Simulation summary

Crystal	Case	Method	Remark	Result
Rh(CO)$_{3}$⁺ + Cl + 2e⁻ channel in electron ionization of gaseous RhCl(CO)$_{3}$	-	CCSD(T)//ωB97X-D3(BJ)	not checked against measurements	E$_{th}$ (thermochemical, 0 K) 11.12 eV
GaN	($\mathrm{As_{N}}$–$\mathrm{P_{N}}$) defect complex, ground-state structure at each charge state q	DD-r2SCAN	not checked against measurements	transition level ε(+1/0) measured from the VBM 1.34 eV; pressure dependence of the (+1/0) level above E$_{V}$, d(E$_{T}$ − E$_{V}$)/dP 7 meV/GPa; rate of change with pressure of E$_{C}$ − E$_{T}$ for the (+1/0) level 31 meV/GPa
hydroxylated m-HfO$_{2}$($\bar{1}$11) surface (OH coverage: 2.3 nm⁻² terminal, 2.3 nm⁻² bridging)	band of the O-H stretch of hydrogen-bonded OH bonded to two Hf (one mode per cell) at the reacting site after the step O-H* + ZrCl4 → O-ZrCl3* + HCl, cell area 1.3 nm²	r2SCAN+rVV10	the product may have lower forms	mean bond distance of the stretching bonds 1.000 Å; Cartesian harmonic force constant k coupling the two atoms along their bond 33.2 eV/Å²; length of the H···O hydrogen bond 1.72 Å
alpha-Al$_{2}$O$_{3}$	($\mathrm{Ca_{Al}}$–$\mathrm{F_{O}}$) defect complex, charge -1, spin 1/2, about C1 symmetry, nucleus: F with 1 Al at 1.72 Å and 1 Ca at 2.09 Å, part of the defect, 2.66 Å from the atom with the most spin	PBEsol on HSE06 geometries	this charge is never the stable one; in a test radical the isotropic part was over 25% off the all-electron value	a$_{iso}$(¹⁹F) 888 MHz; anisotropic hf coupling A$_{aniso}$ of ¹⁹F (A∥ = A$_{iso}$ + 2A_aniso) 112 MHz
the reaction HCHO* → CH2* + O* on Ir(111) precovered with 2.9 CH2CHCH2 per nm²	1.03 nm² cell	r2SCAN+rVV10//rev-vdW-DF2	not checked against measurements	reaction energy with each species adsorbed separately -0.33 eV
O interstitial in amorphous In-Zn-O (In:Zn = 1:5)	site that relaxes to a peroxide ion in charge state 0, with one O bonded to two In at 2.16 and 2.21 Å and the second O to two Zn at 1.97 and 2.00 Å	DD-PBE0	a learned potential made the glass; not checked against measurements, and a related check on crystals missed; a single hole may be bound too weakly; one site in one model; includes a lasting rearrangement of the glass; a lower form of another sort isn't counted	effective U parameter (correlation energy) -0.58 eV
reaction Al(CH3CH(CH2)CH3)(EtCp)* → Al(EtCp)* + CH3CH(CH2)CH3* on Al-terminated RuAl(100)	-	r2SCAN+rVV10//rev-vdW-DF2	the same calculation in rev-vdW-DF2 missed its lab check	E$_{TS}$ − E$_{IS}$, with the adsorbed reactant as initial state 0.99 eV
Ge(100)-(2×1), with one F on each dimer atom	etch step (*Ge)2(*GeF)GeF + HCl(g) → (*Ge)2GeClF + *GeHF (HCl breaking the Ge-Ge dimer bond), 1.28 nm² cell	RPBE//r2SCAN+rVV10	r2SCAN+rVV10 missed its lab check on barriers	barrier height ΔE‡ above the adsorbed pre-reaction complex 1.08 eV; E(TS) − E(separated reactants) 1.18 eV; reverse barrier height 1.37 eV; effective activation energy E$_{a}$,eff (greatest rise from any state to any later state) 1.18 eV
AlN	($\mathrm{Hf_{Al}}$–$\mathrm{Hf_{Al}}$) defect complex, charge 0, spin 1, about Cs symmetry, nucleus: N with 3 Al at 1.84 to 1.88 Å and 1 Hf at 2.05 Å, 2.05 Å from the atom with the most spin, mean of 2 alike	hybrid DFT (HSE06)	the ground state is unsure	smallest-magnitude principal value of the ¹⁴N hyperfine tensor 3.47 MHz; intermediate-magnitude principal value of the ¹⁴N hyperfine tensor 3.61 MHz; A(¹⁴N) principal value (largest in magnitude) 6.49 MHz; core polarisation term of the ¹⁴N isotropic HFCC -0.60 MHz
shorted capacitor of tetragonal (P42/nmc) Hf0.5Zr0.5O2 (100) between O-ended RuO2(100) electrodes	8 cation planes thick, ordered alloy, clamped to the polar phase's lattice, pseudocubic indices, fourfold axis in the plane along the polar phase's long axis, rutile RuO2 strained to fit the film, abrupt single-domain model	HSE06 band edges on the r2SCAN+rVV10 line-up	this method missed its lab check; an electrode reconstructed	electron barrier height averaged over both interfaces 3.37 eV; valence band offset to the electrode Fermi level, averaged over both interfaces 2.56 eV
gas-phase abstraction Ir(acac)3 + OH → Ir(CH3C(O)CHC(CH2)O)(acac)2 + H2O	acac: acetylacetonate	transition-state theory with Eckart tunneling on PW6B95-D3(BJ)//ωB97X-D3(BJ)	not checked against measurements	log10 k at 100 °C (high-pressure limit, k in cm³ molecule⁻¹ s⁻¹) -11.2; log10 k at 200 °C (high-pressure limit, k in cm³ molecule⁻¹ s⁻¹) -11.6; log10 k at 300 °C (high-pressure limit, k in cm³ molecule⁻¹ s⁻¹) -11.7; log10 k at 400 °C (high-pressure limit, k in cm³ molecule⁻¹ s⁻¹) -11.9
CH$_{3}$CH(CH$_{3}$)NH/NiAl(100) (Al-terminated)	-	RPBE//rev-vdW-DF2	the same calculation in rev-vdW-DF2 missed its lab check	formation energy E$_{f}$ with respect to gaseous CH$_{4}$, NH$_{3}$ and H$_{2}$ 1.36 eV